compound  space group  case  theory  remark  electron effective mass [electron masses]
InS$_2$Sb$_3$Te$_4$  P1  free-standing 2D crystal, 1-layer-thick film  r2SCAN+D3(BJ)  -  0.46
AtNTh  P4/nmm  free-standing 2D crystal, 3-layer-thick film  rVV10  -  0.58
CsMgTe$_2$Tl  C2/m  -  r2SCAN  -  0.60
Bi$_3$InTe$_6$  Cmc2$_1$  -  SCAN+rVV10  doubtful: the gap is so narrow that the bands may be inverted  0.12
Sn2PtSe6  P-31m  -  rev-vdW-DF2  -  0.41
CuO$_4$S  P2$_1$/m  free-standing 2D crystal, 2-layer-thick film  HSE06+D3(BJ)  not the ground state; doubtful  3.06
Sn2S3Se  P-1  sheet, 1 layer  rVV10  -  0.37
KNa$_2$O$_4$V  I$\bar{4}$2m  -  HSE06  -  1.90